According to HISS, fluorine interstitial in a-InGaZnO4 (remark: a learned potential made the glass; not checked against measurements; a lower hop is often missed; one hop doesn't show how mobile it is) has a σ_site of the lowest single-jump barrier for F migration, charge -1 of 0.43 eV.